r2SCAN+D3(BJ) gives Ga substituting for Mg in wurtzite MgSe (space group P63mc) (1 in 24) (remark: doubtful: it includes the strain energy of another functional's geometry) a substitution energy of 2.9 eV.
r²SCAN predicts that a (101)-oriented slab of La3Ta2N6 (≈12 Å thick, Ta → V substitution at the outermost Ta sites) has a density of states within about 0.2 eV of the Fermi level of 0.210 states/eV per atom.
r²SCAN gives the (100) V2Ni3 surface (space group Cmcm) (6.3 Å slab) a mean distance to the nearest neighbour of 2.433 Å, a distance between the film's outermost nuclei of 5.037 Å and a shortest distance between two atoms of 2.424 Å.
r²SCAN predicts that the point defect Al_Fe (16-fold site) in HfFe5 (space group F-43m) (1-in-20 replacement) has a density of states within about 0.4 eV of the Fermi level of 0.443 states/eV per atom, a spin polarisation near the Fermi level of -10.78 %, a net spin moment of the cell of 42.6 μB and a largest spin moment on one atom of 3.025 μB.
r²SCAN gives the neutral point defect V_Co in Y2Co2Ga (space group P4/mbm) (relative to the pure elements, supercell of 30 atoms) a formation energy of -0.3 eV.
r2SCAN+rVV10 predicts that In5Al3Sb8 (space group Cm) has a computed widest gap near the Fermi level of 0.510 eV and a computed gap between filled and empty levels of 0.510 eV.
PET-OMat-S (machine-learned potential) predicts that Ir2PdGa3 (space group P4/mmm) has a volume of 15 Å³ per atom.
GGA-PBEsol gives Y2NiPd7P4 (space group C2) (middle pair) a density of states within about 0.4 eV of the Fermi level of 0.441 states/eV per atom and an interaction energy of the pair (negative for attraction) of 0.084 eV.
vdW-DF2 predicts that orthorhombic platinum silicide (space group Pnma) has a density of states within about 0.4 eV of the Fermi level of 0.253 states/eV per atom.
r²SCAN gives RuNbO4 (space group P-42_1m) a lattice constant a of 4.789 Å, a lattice constant c of 5.791 Å, a density of 6.450 g/cm³, a mean distance to the nearest neighbour of 1.971 Å and a shortest distance between two atoms of 1.939 Å.
r²SCAN predicts that the (100) surface of SrAu5Ga (space group I-4m2) (10.7 Å film) has a mean distance to the nearest neighbour of 2.753 Å, a distance between the film's outermost nuclei of 9.718 Å and a shortest distance between two atoms of 2.594 Å.
GGA-PBEsol predicts that Nb3V8Al (space group P3m1) has a density of states within about 0.4 eV of the Fermi level of 1.123 states/eV per atom.